Calculated properties

LAK on r2SCAN geometries gives an O atom (bonded to 3 In and 1 Ga; 3.84 Å from the defect) at an O vacancy (charge 0; the missing O was bonded to 3 In; nearest metals In at 1.7 Å, In at 2.1 Å, In at 2.4 Å, Ga at 2.9 Å and Ga at 3.5 Å) in amorphous InGaZnO4 (cooled at 3 K/ps) (remark: such values missed their lab check; a learned potential made the glass) a C_Q (e²qQ/h) of ¹⁷O of 1.64 MHz.